Sc5Sb2As2S (Imm2) by MACE-MPA-0 (machine-learned potential) -> formation energy from the elements -1.25 eV atom⁻¹